First-principles data

| Formula | Symmetry | Case | Theory | Result |
|---|---|---|---|---|
| BAlAsSb | P3m1 | - | PET-MAD-S 1.6 (machine-learned potential) | elastic constant C44 39.23 GPa; Poisson's ratio (Hill average) 0.224; Vickers hardness (empirical estimate) 7.906 GPa; longitudinal speed of sound in a polycrystal 5.600 km/s; transverse speed of sound in a polycrystal 3.339 km/s; elastic Debye temperature 400.6 K |
| TaNiAl2 | I-4m2 | +3% uniaxial strain along [110], other dimensions held | PET-MAD-S 1.6 (machine-learned potential) | energy relative to the unstrained cell 12.90 meV/atom; uniaxial stress, positive in tension 8.961 GPa |
| Ru3NiSi3 | Pnma | - | DFT (PBE) | formation energy -0.5 eV per atom |
| HfVCd | I4mm | - | AM05 | density of states within about 0.2 eV of the Fermi level 0.992 states/eV per atom; mean Fermi velocity 2.619 10⁵ m/s |